DFT results

[r2SCAN] Pt2Ti9N8 in I4/mmm: shear modulus = 150 GPa, Young's modulus = 378 GPa
[r2SCAN+rVV10] Cs2Ag3Cu3Ge8Si6S24 in P2: shear modulus = 21 GPa, Young's modulus = 54 GPa
[r2SCAN+rVV10] Rb4CrSe4 in P4_2/nmc: shear modulus = 7 GPa, Young's modulus = 19 GPa
[r2SCAN] Na4CaCr3O12 in Ia-3: shear modulus = 15 GPa, Young's modulus = 40 GPa